First-principles data

| formula | space group | functional | net magnetization [Bohr magnetons per atom] |
|---|---|---|---|
| cubic BaLaTiNbO6 | P-43m | r2SCAN | 0.0 |